zinc-blende GaAs (F-43m), vacancy of As next to interstitial H, net spin 0 μB at charge +2 and 1 μB at charge +1, in a metastable form at charge +1 by HISS (remark: one charge is never the lowest (negative U); such values missed their lab check) -> relaxation energy in charge state +2, from the equilibrium geometry of charge state +1 0.60 eV, S_HR in charge state +2, from the geometry of charge state +1 43, effective mode energy in charge state +2, one-dimensional +2/+1 configuration coordinate 14 meV, relaxation energy in charge state +1, from the equilibrium geometry of charge state +2 0.42 eV, S_HR in charge state +1, from the geometry of charge state +2 30, effective mode energy in charge state +1, one-dimensional +2/+1 configuration coordinate 14 meV
MgO (Fm-3m), Co on Mg's site, net spin 0 μB at charge +1 and 1 μB at charge 0, in a metastable form at charge 0 by HISS (remark: the spin is unsure; a lower electronic state was found; such values missed their lab check) -> relaxation energy in charge state +1, from the equilibrium geometry of charge state 0 1.66 eV, S_HR in charge state +1, from the geometry of charge state 0 22, effective mode energy in charge state +1, one-dimensional +1/0 configuration coordinate 71 meV, relaxation energy in charge state 0, from the equilibrium geometry of charge state +1 1.82 eV, S_HR in charge state 0, from the geometry of charge state +1 24, effective mode energy in charge state 0, one-dimensional +1/0 configuration coordinate 71 meV